With r²SCAN, we obtain for hexagonal KNbO2 (P6_3/mmc, hexagonal) a splitting between the top two valence bands at the VBM of 0.28 eV, a closest approach in energy of the next band to the lowest conduction band in the vicinity of the CBM of 0.00 eV, a minimum splitting between the top two valence bands near the VBM of 0.06 eV, an absolute CBM offset between spin channels of 0.00 eV and a magnitude of the exchange splitting of the valence band edge of 0.00 eV.

With r²SCAN+rVV10, we obtain for Ca3PbSe4 (I4/mmm) a splitting between the top two valence bands at the VBM of 1.30 eV, a closest approach in energy of the next band to the lowest conduction band in the vicinity of the CBM of 0.15 eV, a minimum splitting between the top two valence bands near the VBM of 1.21 eV, an absolute CBM offset between spin channels of 0.00 eV, a magnitude of the exchange splitting of the valence band edge of 0.00 eV and a mean effective mass m* of the heavier charge carrier of 0.21 m0.

Calculations on tetragonal CsAuIBr2 (I4/mmm, tetragonal) with r²SCAN+rVV10 yield a splitting between the top two valence bands at the VBM of 0.52 eV, a closest approach in energy of the next band to the lowest conduction band in the vicinity of the CBM of 2.34 eV, a minimum splitting between the top two valence bands near the VBM of 0.39 eV and a mean effective mass m* of the heavier charge carrier of 0.24 m0.

Calculations on orthorhombic Ti2SnO5 (Pmmn, orthorhombic) with r²SCAN yield a splitting between the top two valence bands at the VBM of 0.25 eV, a closest approach in energy of the next band to the lowest conduction band in the vicinity of the CBM of 0.40 eV and a minimum splitting between the top two valence bands near the VBM of 0.00 eV.